| compound | space group | theory | bulk modulus [GPa] |
|---|---|---|---|
| Fe2GeSi | P21 | PET-OMat-S (machine-learned potential) | 176 |